compound  symmetry  theory  remark  mixing energy relative to Ge3Sb2Se3Te3 and Ge3Sb2S3Te3 in the Cm structure [meV atom⁻¹]
Ge3Sb2Se2STe3  Cm  r²SCAN  doubtful: the cell and its end members may not have kept one structure  8.960
Ge3Sb2SeS2Te3  Cm  PET-MAD-S 1.6 (machine-learned potential)  doubtful: the cell and its end members may not have kept one structure  -1.401